Ga4PN2As (space group Amm2) by DFT-PBEsol => mean separation ⟨d⟩ between nitrogen and its 4 closest neighbors 2.045 Å
Ga6N2As3Sb (space group No. 8) by DFT-PBE => mean separation ⟨d⟩ between nitrogen and its 4 closest neighbors 2.137 Å
InGaAsN (space group No. 24) by DFT-PBEsol => mean separation ⟨d⟩ between nitrogen and its 4 closest neighbors 2.093 Å
InGa3Al2As5N (space group No. 8) by DFT-PBE => mean separation ⟨d⟩ between nitrogen and its 4 closest neighbors 2.131 Å, mean separation ⟨d⟩ between arsenic and its 4 closest neighbors 2.509 Å
In5GaAs4N2 (space group P1) by DFT-PBE => mean separation ⟨d⟩ between nitrogen and its 4 closest neighbors 2.207 Å
Ga2Al2PN3 (space group Fmm2) by DFT-PBE => mean separation ⟨d⟩ between nitrogen and its 4 closest neighbors 1.986 Å
Ca2Mg4As3N (space group No. 8) by DFT-PBE => mean separation ⟨d⟩ between nitrogen and its 4 closest neighbors 2.216 Å, mean separation ⟨d⟩ between arsenic and its 4 closest neighbors 2.685 Å
In2Ga2As3N (space group No. 6) by DFT-PBEsol => mean separation ⟨d⟩ between nitrogen and its 4 closest neighbors 2.139 Å, mean separation ⟨d⟩ between arsenic and its 4 closest neighbors 2.532 Å
Ga5AlP5N (space group Cm) by DFT-PBEsol => mean separation ⟨d⟩ between nitrogen and its 4 closest neighbors 2.055 Å, mean separation ⟨d⟩ between phosphorus and its 4 closest neighbors 2.336 Å